First-principles data

ωB97M-V//ωB97X-D3(BJ) run on gaseous WCl2(OH), name: dichloro(hydroxo)tungsten (remark: a ground state's spin is unsure) finished: energy of the relaxed cation relative to the cation at the neutral geometry = -0.66 eV, anion relaxation energy (E_relaxed − E_neutral geometry) = -0.08 eV
harmonic transition-state theory on rev-vdW-DF2 run on reaction Ru(chd)(CO)3* + O* → Ru(CO)3* + cyclo[CH(O)CH2CH2CHCHCH]* on Ru(0001) precovered with 7.5 O per nm², 1.59 nm² cell, chd: 1,3-cyclohexadiene (remark: this method missed its lab check on clean surfaces' barriers; the barrier may be too high, as the path starts above the reactants' lowest state; only an estimate, as no saddle converged; may be too fast, as any rise to the separated fragments isn't counted) finished: log10 of the forward rate constant in s⁻¹ at 200 °C, per site at unit coverages = -22.2, log10 of the forward rate constant in s⁻¹ at 300 °C, per site at unit coverages = -15.6, log10 of the forward rate constant in s⁻¹ at 400 °C, per site at unit coverages = -10.9